With r²SCAN, we obtain for CaLaPd2 [Amm2] a mean Bader charge (Ca) of 1.35 e, a mean Bader charge (La) of 1.40 e and a mean Bader charge (Pd) of -1.37 e.